DFT results

Formula; Space group; System; Theory; Remark; Result
Nb₈Ni; I4/mmm; (100) slab, 4.8 Å thick layer; HSE; -; work function 3.71 eV
HfTi5N5; P-1; O substituting for N (site 1 of 3), 1 in 15; SevenNet-0 (machine-learned potential); -; substitution energy -1.56 eV
Mo₃S₄Se₄Ti; P3m1; neutral Vac_S (site 1 of 4), 36-atom supercell, referenced to the pure elements; r²SCAN; doubtful: it includes the strain energy of another functional's geometry; formation energy 3.28 eV
CuAl4; I4/mmm; Ge substituting for Al (next to 12 Al), 1 in 20; r²SCAN; -; "lattice constant a 2.806 Å; lattice constant c 18.86 Å; mean distance from the doped site to its 12 nearest neighbours 2.849 Å; change in volume per atom 0.455 %"